Calculated properties

Q: What does r²SCAN give for a Ga atom (bonded to 4 O; to 5 O without the defect; 2.26 Å from the defect) at an O vacancy (charge +2; the missing O was bonded to 2 Ga and 1 Zn; nearest metals Zn at 1.6 Å, Ga at 2.3 Å, Ga at 2.3 Å, Ga at 2.6 Å and Ga at 3.2 Å) in non-crystalline InGaZnO4 (remark: such values missed their lab check; a learned potential made the glass)?
A: The ⁷¹Ga quadrupole coupling C_Q (eQV_zz/h) is 24.5 MHz and the EFG asymmetry parameter η is 0.79.

Task: estimate the r²SCAN result for a Ga atom (bonded to 5 O at 1.86 to 2.20 Å) in amorphous Ga-Zn oxide (Ga:Zn = 2:1) (defect-free, quenched sample 1) (remark: such values missed their lab check; a learned potential made the glass).
Answer: ⁷¹Ga quadrupole coupling C_Q (eQV_zz/h) -23.7 MHz and EFG asymmetry parameter η 0.73

Task: estimate the r²SCAN result for a Ga atom (neighbours O at 1.81, 1.82, 1.85 and 1.91 Å; nearest metal In at 3.05 Å; 3.91 Å from the defect) at interstitial H (charge +1; as a hydroxyl; nearest metals In at 2.8 Å, Ga at 2.9 Å, In at 2.9 Å, In at 3.1 Å and In at 3.1 Å) in In-Ga-O in the amorphous phase (In:Ga at. ratio 3:1) (remark: such values missed their lab check; a learned potential made the glass; includes a lasting rearrangement of the glass).
Answer: ⁷¹Ga quadrupole coupling C_Q (eQV_zz/h) 20.2 MHz and EFG asymmetry parameter η 0.51

Q: What does r²SCAN give for a Ga atom (bonded to 6 O; to 4 O without the defect; 2.32 Å from the defect) at interstitial H (charge -1; as a hydroxyl; nearest metals Ga at 2.3 Å, In at 2.5 Å, In at 2.5 Å, In at 2.8 Å and Ga at 2.9 Å) in In-Ga-Zn oxide (amorphous, 3:1:1 metal atomic ratio) (remark: such values missed their lab check; a learned potential made the glass; it may ionize in a larger cell; metals trap two of the electrons, and in HSE06 such forms are almost never as stable as charge +1; includes a lasting rearrangement of the glass)?
A: The ⁷¹Ga quadrupole coupling C_Q (eQV_zz/h) is -11.6 MHz and the EFG asymmetry parameter η is 0.28.

Q: What does r²SCAN give for a Ga atom (bonded to 4 O; to 5 O without the defect; 3.17 Å from the defect) at an O vacancy (charge +2; the missing O was bonded to 3 Ga; nearest metals Ga at 2.1 Å, Ga at 2.4 Å, Ga at 3.0 Å, Ga at 3.2 Å and Ga at 3.5 Å) in non-crystalline Ga2O3 (remark: such values missed their lab check; a learned potential made the glass; the structure isn't a minimum in HSE06; includes a lasting rearrangement of the glass)?
A: The ⁷¹Ga quadrupole coupling C_Q (eQV_zz/h) is -12.5 MHz and the EFG asymmetry parameter η is 0.64.

Q: What does r²SCAN give for a Ga atom (bonded to 4 O at 1.85 to 1.93 Å) in In-Ga-Zn oxide (amorphous, 5:1:3 metal atomic ratio) (defect-free, quenched sample 2) (remark: such values missed their lab check; a learned potential made the glass)?
A: The ⁷¹Ga quadrupole coupling C_Q (eQV_zz/h) is -10.9 MHz and the EFG asymmetry parameter η is 0.83.

Q: What does LAK on r²SCAN geometries give for a Ga atom (bonded to 4 O; 3.18 Å from the defect) at an O vacancy (charge 0; the missing O was bonded to 1 In and 2 Ga; nearest metals In at 1.1 Å, Ga at 1.5 Å, Ga at 3.2 Å, Ga at 3.3 Å and Ga at 3.4 Å) in In-Ga-Zn oxide (amorphous, 1:4:1 metal atomic ratio) (remark: such values missed their lab check; a learned potential made the glass; includes a lasting rearrangement of the glass)?
A: The ⁷¹Ga quadrupole coupling C_Q (eQV_zz/h) is 22.1 MHz.

Q: What does r²SCAN give for a Ga atom (bonded to 4 O; 3.83 Å from the defect) at interstitial H (charge -1; as H on metal; nearest metals Ga at 1.6 Å, Ga at 2.5 Å, Zn at 2.8 Å, Zn at 2.9 Å and Zn at 3.4 Å) in amorphous In-Ga-Zn oxide (In:Ga:Zn = 1:3:2) (remark: such values missed their lab check; a learned potential made the glass; usually not the lowest form at this charge; includes a lasting rearrangement of the glass)?
A: The ⁷¹Ga quadrupole coupling C_Q (eQV_zz/h) is -12.1 MHz and the EFG asymmetry parameter η is 0.72.